Sc2(SeO3)3 in P63/m, Mg on Sc's site | r2SCAN with HSE06 band edges (remark: further charges may be stable) | transition level above valence band (0/-1): 1.56 eV | transition level below conduction band (0/-1): 4.15 eV
Cu3Sn in #221, (100) surface plane, terminated by CuSn over 2 Cu | r2SCAN meta-GGA | work function: 4.62 eV
orthorhombic calcium zirconium trioxide in #62, iron atom occupying a zirconium lattice site | HSE06 hybrid DFT | transition level above valence band (-1/-2): 3.81 eV | transition level below conduction band (-1/-2): 1.85 eV
SiSe2 in I-42d, Al on Si's site | r2SCAN+rVV10 with HSE06 band edges (remark: further charges may be stable) | zero phonon line (electron capture at charge 0): 2.71 eV
In2TeSe4 in #87, indium vacancy defect | r2SCAN+rVV10 with HSE06 band edges | zero phonon line (electron capture at charge 0): 1.62 eV | relaxation energy (electron capture at charge 0): 1.46 eV | mean phonon energy (electron capture at charge 0): 12 meV | lower bound on the Huang Rhys factor (electron capture at charge 0): 126.6 | classical barrier to nonradiative capture (electron capture at charge 0): 0.00 eV
Al2TiO5 (dialuminium titanium pentaoxide) in #36, (010) surface plane, terminated by O (out of AlO2) over Ti, O, O, Al, AlO (out of AlO2) and 2 O, from the bulk band edges | r2SCAN meta-GGA | ionization potential: 9.59 eV
RhVO4 (rhodium orthovanadate) in #63, (001) surface plane, terminated by a half layer of Rh over O | r2SCAN meta-GGA | empty surface states below conduction bottom: 0.32 eV | tensile surface stress averaged over directions: 0.5 N/m
ZnTe in F-43m, Cl on Te's site next to interstitial H | r2SCAN meta-GGA (remark: the host may rearrange around Cl_Te–H_i(-2); at or just beyond a band edge in HSE06) | transition level above valence band (0/-2): 1.88 eV